DFT results

Q: What does r2SCAN give for NbFeSi [P21/m]?
A: The D(EF) is 0.54 per eV per atom.

Q: What does r2SCAN give for Ti8MnCu3 [P4/mmm]?
A: The D(EF) is 0.61 per eV per atom.

Q: What does r2SCAN give for BaMg4Zn9 [I4/mcm]?
A: The D(EF) is 0.21 per eV per atom.

Task: estimate the r²SCAN+rVV10 result for BaSr2InN [P4/mmm].
Answer: D(EF) 0.46 per eV per atom

Task: estimate the r2SCAN result for La5PtAg4 [P4/mmm].
Answer: D(EF) 0.84 per eV per atom

Q: What does r2SCAN give for NbZnGa2 [P4/mmm]?
A: The D(EF) is 0.41 per eV per atom.

Task: estimate the r²SCAN+rVV10 result for La2SbN [P4/nmm].
Answer: D(EF) 0.049 per eV per atom

Q: What does r²SCAN+rVV10 give for BiIn2SnTe4 [P2/m]?
A: The D(EF) is 0.38 per eV per atom.

Task: estimate the r2SCAN result for Ni7AsP2 [I4/mmm].
Answer: D(EF) 0.72 per eV per atom

Task: estimate the r2SCAN result for Pd2Pt4Au [C2/m].
Answer: D(EF) 1.53 per eV per atom

Task: estimate the r2SCAN result for La3Ir2CuIn3 [P-62m].
Answer: D(EF) 0.64 per eV per atom

Task: estimate the r2SCAN result for G-phase Cr6Ni16Si7.
Answer: D(EF) 0.57 per eV per atom